r2SCAN+rVV10 run on Ag3Cd3GaTe6 [R3] finished: mass density = 6.33 g cm⁻³, E_coh = 2.71 eV/atom
r²SCAN run on Ba3Bi6CaMg5 [Cm] finished: mass density = 5.79 g cm⁻³, ΔE vs. competing phases = 65 meV per atom, E_coh = 2.83 eV/atom